Calculated properties

MgGa2SiN4 (#121) (at 9 GPa) was studied in evGW0@r2SCAN, where its calculated min. direct gap equals 5.317 eV.

NbAu2Zn3 (#123) was studied in AM05, where its formation energy per atom equals -0.17 eV atom⁻¹.